Calculated properties

formula & space group & case & theory & remark & result \\
\hline
hexagonal intermetallic HfAuAl & No. 187 & (11$\bar{2}$0) surface, 6.6 Å film & LDA+SOC & - & work function 4.7 eV \\
rhombohedral intermetallic Cs$_2$Rb$_2$HgBi$_2$ & No. 166 & - & r2SCAN & - & energy of formation -0.5 eV/atom \\
trigonal intermetallic RuNiCu$_8$Al$_2$ & No. 156 & Au$_{Ni}$ defect, 1 in 4 & PBEsol & - & substitution energy 0.4 eV \\
CoCu6 & R-3m & (0001) surface, 14.4 Å film & BEEF-vdW & - & net moment 0.2 μB/atom \\
HfRh4Zn2Al & P4/mmm & Pt substituting for Rh, 1 in 16 & r2SCAN & - & density of states within about 0.4 eV of the Fermi level 0.203 states/eV per atom \\
hexagonal Ag$_5$Se (silver selenide) & No. 189 & (10$\bar{1}$0) surface, 17.5 Å film & LDA & - & calculated band gap 0.0 eV \\
X2-Y$_2$SiO$_5$ & No. 15 & Sr$_{Y}$ defect (6-fold site), 1 in 8 & MS0 & doubtful: it includes the strain energy of another functional's geometry & substitution energy 4.2 eV \\
monoclinic Pd$_5$Se$_2$ (palladium selenide) & No. 15 & - & mBEEF & - & density of states within about 0.4 eV of the Fermi level 0.596 states/eV per atom \\
Ba2MgZn3Ga4 & C222 & Co substituting for Zn (5-fold site), 1 in 9 & PET-OMat-S (machine-learned potential) & - & substitution energy 0.7 eV \\
rhombohedral intermetallic Ag$_2$Cu$_2$In & No. 166 & (11$\bar{2}$0) surface, 10.1 Å film & r2SCAN+D4 & - & work function 4.1 eV \\
monoclinic Al$_5$InP$_2$As$_4$ & No. 6 & Cd$_{In}$ defect, 1 in 4 & PBEsol & doubtful: the moment doesn't fit the electron count, so bands are partly filled on this k-mesh & net spin moment of the cell 0.679 μB; largest spin moment on one atom 0.080 μB \\
hexagonal ZnWN$_2$ (zinc tungsten nitride) & No. 186 & Bi$_{W}$ defect, 1 in 8 & r2SCAN & - & substitution energy 8.8 eV \\
monoclinic intermetallic Pt$_2$ZnAu & No. 15 & - & r2SCAN+SOC & - & volume 15 Å³/atom \\
monoclinic In$_3$Lu$_3$Te$_5$Se & No. 8 & - & r2SCAN & - & volume 32 Å³/atom \\
cubic intermetallic VRu$_2$Ga & No. 225 & (110) surface, 6.3 Å film & PBEsol & - & work function 4.7 eV \\
B-Ta$_2$O$_5$ & - & (001) surface, 8.1 Å film & HSEsol & - & ionization energy 9.5 eV \\
rhombohedral intermetallic La$_4$Zn$_2$In & No. 166 & neutral O$_{i}$ defect, 28-atom cell, from the pure elements & vdW-DF2 & doubtful: it includes the strain energy of another functional's geometry & defect formation energy -5.1 eV \\
hexagonal intermetallic Y$_2$Pt$_3$Cu & No. 194 & (10$\bar{1}$0) surface, 9.4 Å film & optB88-vdW & - & density of states within about 0.2 eV of the Fermi level 0.556 states/eV per atom \\
hexagonal Nb$_4$InC$_2$Bi & No. 187 & (11$\bar{2}$0) surface, 8.1 Å film & PBEsol & - & work function 3.9 eV \\
trigonal Ge$_5$Si & No. 157 & - & PBEsol & - & calculated gap between filled and empty levels 0.000 eV \\
monoclinic Zr$_2$CoSi$_2$ (zirconium cobalt silicide) & No. 12 & (010) surface, 3.8 Å film & HSE06 & - & density of states within about 0.2 eV of the Fermi level 0.601 states/eV per atom \\
monoclinic ordered InTe$_{0.25}$S$_{0.75}$ & No. 6 & neutral V$_{S}$ defect (site 2 of 3), 32-atom cell, from the pure elements & TM & doubtful: it includes the strain energy of another functional's geometry & defect formation energy 2.6 eV \\
RuCo5Al6 & Cmmm & - & mBEEF & - & density of states within about 0.4 eV of the Fermi level 0.251 states/eV per atom \\
UCu$_{2}$P$_{2}$O$_{10}$ & C2/m & N-for-O substitution (site 4 of 4), 1-in-20 replacement & vdW-DF2 & - & net spin moment of the cell 1.001 μB; largest spin moment on one atom 0.620 μB \\
hexagonal CaVB$_4$ (calcium vanadium boride) & No. 191 & - & TPSS & - & density of states within about 0.4 eV of the Fermi level 0.335 states/eV per atom \\
trigonal FeRbS$_2$O$_8$ & No. 147 & F$_{O}$ defect (4-fold site), 1 in 24 & PBEsol & not the ground state & substitution energy -0.4 eV \\
MoO$_2$Cl$_2$ & - & N$_{O}$ defect (site 2 of 2) in a sheet, 1 in 8 & HSE06 & - & ionization energy 8.7 eV \\
orthorhombic Pb$_3$Mg$_2$Se$_3$Te$_2$ & No. 44 & - & PET-OMat-S (machine-learned potential) & - & volume 29 Å³/atom \\
1T-TiSe$_2$ & - & Ge$_{Ti}$ defect, 1 in 9 & rVV10 & - & density of states within about 0.4 eV of the Fermi level 0.364 states/eV per atom \\
hexagonal Ni$_3$N & - & - & HSE06 & - & density of states within about 0.4 eV of the Fermi level 0.376 states/eV per atom \\
Y3Ir2NiAl3 & P-62m & (10-10) surface, 17.9 Å film & HSEsol & doubtful: it includes the strain energy of another functional's geometry & surface energy 1.7 J/m2 \\
orthorhombic intermetallic TiCoNi$_2$Al$_2$ & No. 65 & - & optPBE-vdW & - & density of states within about 0.2 eV of the Fermi level 0.548 states/eV per atom \\